Computed values

With DFT-PBEsol, we obtain for anatase TiO2 with 1 Sc for Ti and 1 Sb for Ti in 16 formula units (lowest arrangement found, stress-free, space group Pm, the ideal anatase cell's axes a ≤ b) (remark: the same calculation in r2SCAN+rVV10 missed its lab check; the cell is polar, so this may be a frozen ferroelectric's response) a soft TO mode frequency for E ∥ a of 53 cm^-1, a soft-mode frequency ωs in the b direction of 235 cm^-1, a soft phonon frequency for polarization along c of 310 cm^-1, a soft-mode share of the a-axis lattice permittivity of 0.26, a relative contribution of the soft mode to the lattice dielectric constant along b of 0.51 and a soft-mode share of the c-axis lattice permittivity of 0.30.

With r²SCAN molecular dynamics, we obtain for one impact of a neutral 25 eV Ne atom on F-Si(100)(2×1) with one Si-F bond on each dimer atom (incident along the normal, on a line that passes 1.31 Å from Si 2.5 Å below the top and 0.63 Å from Si 3.9 Å below the top, slab at 0 K, depths below the host's highest atom, negative above it) (remark: one trajectory, not a mean) a depth of the projectile at t = 532.7 fs of 2.73 Å.

With r²SCAN+rVV10//rev-vdW-DF2, we obtain for Si(CH3)3(OCH(CH2N(CH3)2)(CH3)) adsorbed on Cu(111) (remark: the same calculation in rev-vdW-DF2 missed its lab check on binding energies) a Gibbs free energy change on adsorption (harmonic) at 200 °C and 10 Pa of 0.21 eV, a Gibbs free energy change on adsorption (harmonic) at 300 °C and 10 Pa of 0.50 eV and a Gibbs free energy change on adsorption (harmonic) at 400 °C and 10 Pa of 0.79 eV.

Calculations on the second transition state in the aqueous cleavage of the Si-O bond of Si(OH)2F-OH by H3PO4 with H3O⁺ (3 further explicit waters, etchant at 1 mol/L, its parts already together, associative path; at this point: H transfer) with ωB97M-V/SMD//B3LYP-D4 yield a Wiberg bond order between the central Si and the leaving O of 0.72, an intrinsic atomic orbital (IAO) charge on the Si center of 1.95 e and an intrinsic atomic orbital (IAO) charge of the departing oxygen of -0.87 e.

Calculations on interstitial hydrogen in rhombohedral AlLaO3 (charge -1, Ci symmetry, local vibrational mode: the highest of 3) with DFT (r2SCAN) yield a vibrational frequency in the harmonic approximation of 2053 cm^-1, a harmonic wavenumber for a supercell of 80 lattice sites with single-k-point sampling of 2077 cm^-1 and a harmonic LVM frequency ω after D-for-H substitution at the defect of 1457 cm^-1.

Calculations on CH3OH on Rh(111) in the presence of preadsorbed Cp (1.9 × 10¹⁴ cm⁻²) (1.57 nm² cell) with r²SCAN+rVV10//rev-vdW-DF2 (remark: the same calculation in rev-vdW-DF2 missed its lab check on clean surfaces; the slab's lower magnetic state isn't used) yield an Ead (negative = bound) of -0.63 eV.

Calculations on the formation of trigonal bipyramidal [NbOBr(OH)2(H2O)] (singlet) from distorted octahedral [NbOBr(OH)2(H2O)2] (singlet) in water (balanced by liquid water) with r²SCAN-D4/SMD//B3LYP-D4 with no outer waters (remark: not checked against measurements) yield a ΔG⦵ at 25 °C of 14.4 kJ/mol.

With HSE06 on r²SCAN geometries, we obtain for an O atom (bonded to 2 In and 2 Ga; to 1 In and 2 Ga without the defect; 2.43 Å from the defect) at an O vacancy holding one H (charge -1; as H on metal; the missing O was bonded to 1 In, 1 Ga and 2 Zn; nearest metals Ga at 1.8 Å, Zn at 1.8 Å, In at 2.4 Å, Zn at 2.4 Å and Ga at 2.6 Å) in amorphous phase of In-Ga-Zn-O with 3:2:1 cation stoichiometry (remark: such values missed their lab check; a learned potential made the glass; it may ionize in a larger cell; metals trap two of the electrons, and in HSE06 such forms are almost never as stable as charge +1) an oxygen-17 quadrupolar coupling C_Q of -4.20 MHz.